{"compound": "Ga4AsP2Bi", "space_group": "P-42m", "method": "mBJ", "theoretical band gap [eV]": 0.66}
{"compound": "PdNi2InSb", "space_group": "P3m1", "method": "optB86b-vdW", "N(E) within ~0.4 eV of E_F [states/eV per atom]": 0.533}
{"compound": "ZrSnS2Te2", "space_group": "P3m1", "method": "r2SCAN+rVV10", "cell length a [Å]": 3.838, "lattice constant c [Å]": 25.68}
{"compound": "ilmenite nickel titanium oxide", "experiment": "ordered moment = 2.25 μB (ilmenite, for Ni)", "method": "DFT-LDA", "remark": "not the ground state", "max. atomic spin moment m_s [Bohr magnetons]": 1.461}
{"compound": "Y2Cu3InGa4", "space_group": "C222", "system": "Al substituting for Ga (site 1 of 3), 1 in 12", "method": "r²SCAN", "substitution energy E_sub [eV]": -0.05}
{"compound": "trigonal Zn2LaSrSi2(11-20) surface", "space_group": "P-3m1, #164", "system": "film thickness 4.2 Å", "method": "r²SCAN", "workfunction [eV]": 3.08}
{"compound": "BaCu2AgIn", "space_group": "I4mm", "method": "r²SCAN", "density [g/cm3]": 6.990, "mean nearest-neighbour distance [Å]": 2.795, "cell length a [Å]": 4.817, "lattice constant c [Å]": 9.973, "average distance between Ag and its 4 nearest neighbours [Å]": 2.643, "average distance between Cu and its 4 nearest neighbours [Å]": 2.636}
{"compound": "KNaGdTaO5", "space_group": "P4/nmm", "method": "HSE", "theoretical band gap [eV]": 4.88}